First-principles data

Within DFT (r2SCAN), the (0001) surface of α-Al2O3 in R-3c (8.7 Å film) is found to have an ionization potential of 7.01 eV.
Within DFT-PBE, the (11-20) face of thallium antimony telluride (TlSbTe2) in No. 166 (4.5 Å film) is found to have an ionization potential of 4.68 eV.